Within DFT (r2SCAN), the 151Eu Mössbauer spectrum of Eu2Mo4O15 [P-1] is found to have a mean isomer shift against EuF3 of 1.3 mm/s.

The 151Eu Mössbauer spectrum of Eu3Os2O10 [C2/m] was studied in DFT (r2SCAN), where its mean isomer shift against EuF3 equals -3.0 mm/s.

Recoil-free γ-ray resonance absorption by europium-151 in Pd2Eu3P4 [C2/m, no. 12] was studied in DFT (r2SCAN), where its mean isomer shift against EuF3 equals -8.8 mm/s.

Within DFT (r2SCAN), recoil-free γ-ray resonance absorption by europium-151 in Ta2Eu4Na2K2O13 [C2/c, no. 15] is found to have a mean isomer shift against EuF3 of 1.0 mm/s.

Within r2SCAN+rVV10, recoil-free γ-ray resonance absorption by europium-151 in TaEu3As3O [Pnma, no. 62] is found to have a mean isomer shift against EuF3 of -10.0 mm/s.

Within DFT (r2SCAN), recoil-free γ-ray resonance absorption by europium-151 in Mg3Eu4H14 [P-62m, no. 189] is found to have a mean isomer shift against EuF3 of -10.4 mm/s.

Within DFT (r2SCAN), recoil-free γ-ray resonance absorption by europium-151 in Eu5Si3H [I422, no. 97] is found to have a mean isomer shift against EuF3 of -7.2 mm/s.

Within DFT (r2SCAN), the 151Eu Mössbauer spectrum of Eu3Pt2 [R-3] is found to have a mean isomer shift against EuF3 of -4.8 mm/s.

Within DFT (r2SCAN), recoil-free γ-ray resonance absorption by europium-151 in Eu2GeO5 [C2/c, no. 15] is found to have a mean isomer shift against EuF3 of 1.5 mm/s.

The 151Eu Mössbauer spectrum of Eu3Ga2P4 [C2/c] was studied in DFT (r2SCAN), where its mean isomer shift against EuF3 equals -10.1 mm/s.

Within DFT (r2SCAN), the 151Eu Mössbauer spectrum of Eu5Ge3 [I4/mcm] is found to have a mean isomer shift against EuF3 of -7.2 mm/s.

Within DFT (r2SCAN), recoil-free γ-ray resonance absorption by europium-151 in Eu2B5O9(OH)·H2O [P1, no. 1] is found to have a mean isomer shift against EuF3 of -14.6 mm/s.

Within r2SCAN+rVV10, the 151Eu Mössbauer spectrum of EuBrCl2 [Pm] is found to have a mean isomer shift against EuF3 of -3.3 mm/s.

Recoil-free γ-ray resonance absorption by europium-151 in EuCrO5H [P21/c, no. 14] was studied in DFT (r2SCAN), where its mean isomer shift against EuF3 equals 1.6 mm/s.

Within r2SCAN+rVV10, recoil-free γ-ray resonance absorption by europium-151 in Eu2AtBr3 [P63mc, no. 186] is found to have a mean isomer shift against EuF3 of -13.6 mm/s.